Computed values

At the PET-OMAD-S (machine-learned potential) level, pseudobrookite Ti₂MgO₅ (+1.6% biaxial strain parallel to (010)) shows an energy relative to the unstrained cell of 5.001 meV/atom and a mean in-plane stress, positive in tension of 4.342 GPa.

According to PET-MAD-S 1.6 (machine-learned potential), AlGaZn₂ (C2/m) (+2.4% biaxial strain in (001), no Poisson relaxation) has an energy relative to the unstrained cell of 7.653 meV/atom and a mean in-plane stress, positive in tension of 3.131 GPa.

At the MACE-MPA-0 (machine-learned potential) level, RuTiZrPb₃O₉ (Amm2) (+1.2% biaxial strain parallel to (100)) shows an energy relative to the unstrained cell of 1.825 meV/atom and a mean in-plane stress, positive in tension of 1.718 GPa.

At the DFT-PBEsol level, Cr3Si-type Nb₃Si (uniaxial [001] strain of +1.6%) (remark: doubtful) shows an energy relative to the unstrained cell of 2.991 meV/atom.

According to MACE-MPA-0+D3(BJ) (machine-learned potential), Sb4S3Se2Te (P3m1) (-0.75% uniaxial strain along [1-100]) has an energy relative to the unstrained cell of 0.174 meV/atom and a uniaxial stress, positive in tension of -0.282 GPa.

At the DFT-r2SCAN level, alpha-PbO₂ (uniaxial [100] strain of -2.4%) shows an energy relative to the unstrained cell of 2.142 meV/atom and a uniaxial stress, positive in tension of -1.966 GPa.

At the PET-OMAD-S (machine-learned potential) level, Cr3Si-type Mo₃Si (under uniaxial strain of -4.5% in the [001] direction, other dimensions fixed) shows an energy relative to the unstrained cell of 50.11 meV/atom and a uniaxial stress, positive in tension of -26.64 GPa.

According to DFT (LDA), CuAu-ordered Ga₂PAs (+2% biaxial strain parallel to (001)) has an energy relative to the unstrained cell of 6.705 meV/atom and a mean in-plane stress, positive in tension of 2.485 GPa.

According to PET-OMat-S (machine-learned potential), Nb3B4 (Immm) (+3.6% uniaxial strain along [100], other dimensions held) has an energy relative to the unstrained cell of 21.24 meV/atom and a uniaxial stress, positive in tension of 16.93 GPa.

According to DFT-r2SCAN, PtAu5 (P-62m) (-3% uniaxial strain along [1-100]) (remark: doubtful) has an energy relative to the unstrained cell of 8.475 meV/atom.

According to MACE-MPA-0 (machine-learned potential), Ge₆Se₅Te (C2/m) (-3% biaxial strain parallel to (010)) has an energy relative to the unstrained cell of 8.702 meV/atom and a mean in-plane stress, positive in tension of -2.268 GPa.

According to SevenNet-l3i5 (machine-learned potential), Mo2Cr3C2 (C2/m) (+2.4% uniaxial strain along [100]) has an energy relative to the unstrained cell of 4.539 meV/atom and a uniaxial stress, positive in tension of 5.580 GPa.

At the SevenNet-l3i5 (machine-learned potential) level, Ga₂Y₂Sc₃N₇ (R3m) (-2.4% biaxial strain parallel to (0001)) shows an energy relative to the unstrained cell of 16.55 meV/atom and a mean in-plane stress, positive in tension of -9.427 GPa.

At the PET-MAD-S 1.6 (machine-learned potential) level, AlRh₇ (Fm3̄m) (-0.75% biaxial strain parallel to (001)) shows an energy relative to the unstrained cell of 1.863 meV/atom and a mean in-plane stress, positive in tension of -2.948 GPa.

At the PET-OMat-S (machine-learned potential) level, CsCl-type AlIr (+1.5% biaxial strain parallel to (111)) shows an energy relative to the unstrained cell of 8.120 meV/atom and a mean in-plane stress, positive in tension of 6.184 GPa.

According to DFT-r2SCAN, Sn₂Ir₂SeS (Pc) (+2.4% biaxial strain parallel to (010)) has an energy relative to the unstrained cell of 18.68 meV/atom and a mean in-plane stress, positive in tension of 6.088 GPa.

At the DFT-PBEsol level, Ga₄As₃Bi (P4̄3m) ([001], [110] shear strain component = +3%) (remark: doubtful: the k-mesh, or the interpolation on it, may be too coarse) shows an energy relative to the unstrained cell of 2.635 meV/atom and a shear stress of 1.218 GPa.

At the DFT-PBEsol level, TaAs (I4₁md) (under uniaxial strain of +2% in the [100] direction, other dimensions fixed) shows an energy relative to the unstrained cell of 6.116 meV/atom and a uniaxial stress, positive in tension of 5.604 GPa.

At the DFT-r2SCAN level, an isolated sheet of MoWS₃Se (-1% in-plane uniaxial strain perpendicular to the shortest lattice vector) shows an energy relative to the unstrained cell of 1.265 meV/atom and a uniaxial stress, positive in tension of -1.368 N/m.

According to DFT (LDA), φ-In₂Ag (uniaxial [001] strain of -0.75%) (remark: doubtful: the k-mesh, or the interpolation on it, may be too coarse) has an energy relative to the unstrained cell of 0.301 meV/atom and a uniaxial stress, positive in tension of -0.349 GPa.

At the DFT-r2SCAN level, velikite (SnHgCu₂S₄) (-2% biaxial strain parallel to (001)) shows an energy relative to the unstrained cell of 4.141 meV/atom and a mean in-plane stress, positive in tension of -1.512 GPa.

At the PET-MAD-S 1.6 (machine-learned potential) level, TiHfGe₂O₈ (I4̄) (-1.6% biaxial strain parallel to (001)) shows an energy relative to the unstrained cell of 8.223 meV/atom and a mean in-plane stress, positive in tension of -8.452 GPa.

According to DFT-r2SCAN, Cd₃MgS₃Se (Pmmm) (+0.75% biaxial strain parallel to (100)) has an energy relative to the unstrained cell of 0.824 meV/atom and a mean in-plane stress, positive in tension of 1.063 GPa.

At the DFT-PBEsol level, AlTeS (P21/c) (+3% shear strain between [010] and [001]) shows an energy relative to the unstrained cell of 5.916 meV/atom and a shear stress of 2.555 GPa.